Calculated properties

| formula | system | method | remark | mean optical permittivity |
|---|---|---|---|---|
| La,Ga-codoped t-ZrO₂ (P42/nmc) with 6.25% La and 6.25% Ga on the cation sublattice and 3.12% of O sites vacant for charge compensation | stress-free, one quasi-random Zr28La2Ga2O62 cell | GGA-PBEsol | not checked against measurements; the tetragonal cell is distorted, and is tetragonal only on average | 5.39 |
| tetragonal P42/nmc HfO₂ with Lu and Ta substituting 6.25% and 6.25% of the cations, respectively | stress-free, one quasi-random Hf28Lu2Ta2O64 cell | r²SCAN | not checked against measurements; the tetragonal cell is distorted, and is tetragonal only on average | 4.73 |
| tetragonal (P42/nmc) Hf0.5Zr0.5O2 with Gd on 3.12% of the cation sites, Ga on 3.12% of the cation sites and compensating vacancies on 1.56% of the O sites | stress-free, one quasi-random Hf15Zr15GdGaO63 cell | LDA | not checked against measurements | 5.32 |
| Hf₀.₅Zr₀.₅O₂ in the tetragonal P42/nmc phase with 3.12% germanium substitution on the cation sublattice | stress-free, one quasi-random Zr16Hf15GeO64 cell | r²SCAN | not checked against measurements | 4.89 |
| tetragonal (P42/nmc) ZrO2 with Al on 3.12% of the cation sites and Ta on 3.12% of the cation sites | stress-free, one quasi-random Zr30AlTaO64 cell | HSE06 | not checked against measurements | 4.68 |
| Gd,Sc-codoped t-HfO₂ (P42/nmc) with 6.25% Gd and 6.25% Sc on the cation sublattice and 3.12% of O sites vacant for charge compensation | stress-free, one quasi-random Hf28Gd2Sc2O62 cell | r2SCAN+rVV10 | not checked against measurements; the tetragonal cell is distorted, and is tetragonal only on average | 4.67 |
| monoclinic (P21/c) ZrO2 with Mg on 3.12% of the cation sites and Ta on 6.25% of the cation sites | stress-free, one quasi-random Zr29Ta2MgO64 cell | r2SCAN+rVV10 | not checked against measurements | 4.89 |
| polar orthorhombic (Pca21) Hf0.5Zr0.5O2 with In on 18.8% of the cation sites and compensating vacancies on 4.69% of the O sites | stress-free, one quasi-random Hf13Zr13In6O61 cell | LDA | not checked against measurements; the polar phase is strongly distorted; a more distorted form of the stress-free polar phase is lower | 5.22 |
| polar Pca2₁ phase of ZrO₂ with 3.12 cat.% Mg and compensating vacancies on 1.56% of O sites | stress-free, one quasi-random Zr31MgO63 cell | r²SCAN | not checked against measurements | 4.95 |
| Ga-Nb co-doped m-Hf₀.₅Zr₀.₅O₂ (P21/c), 12.5 cat% Ga and 12.5 cat% Nb | stress-free, one quasi-random Hf12Zr12Ga4Nb4O64 cell | r2SCAN+rVV10 | not checked against measurements | 4.88 |
| tetragonal (P42/nmc) Hf0.5Zr0.5O2 with Al on 12.5% of the cation sites and F on 6.25% of the anion sites | stress-free, one quasi-random Hf14Zr14Al4O60F4 cell | r2SCAN+rVV10 | not checked against measurements; the tetragonal cell is distorted, and is tetragonal only on average | 4.58 |
| tetragonal (P42/nmc) Hf0.5Zr0.5O2 with Lu on 18.8% of the cation sites and compensating vacancies on 4.69% of the O sites | stress-free, one quasi-random Hf13Zr13Lu6O61 cell | GGA-PBEsol | not checked against measurements; the tetragonal cell is distorted, and is tetragonal only on average; nearer to cubic than to tetragonal | 5.15 |
| Mn-doped, O-deficient tetragonal HfO₂ (P42/nmc) with Mn on 6.25% of cation sites and compensating vacancies on 3.12% of O sites | stress-free, one quasi-random Hf30Mn2O62 cell | GGA-PBEsol | not checked against measurements; the tetragonal cell is distorted, and is tetragonal only on average | 5.14 |
| Er-doped, O-deficient tetragonal HfO₂ (P42/nmc) with Er on 6.25% of cation sites and compensating vacancies on 1.56% of O sites | clamped to the polar phase's (001) plane at -2% biaxial strain, in its own lowest orientation, one quasi-random Hf30Er2O63 cell | GGA-PBEsol | not checked against measurements | 5.15 |
| P21/c HfO₂ with 18.8% of the cations replaced by Fe, charge-balanced by O vacancies at 4.69% site concentration | stress-free, one quasi-random Hf26Fe6O61 cell | GGA-PBEsol | not checked against measurements; the gap is narrow, which makes responses unsure; an electronic state is unsure | 5.41 |
| polar Pca2₁ phase of HfO₂ with 6.25 cat.% Cd and compensating vacancies on 3.12% of O sites | stress-free, one quasi-random Hf30Cd2O62 cell | r²SCAN | not checked against measurements | 4.66 |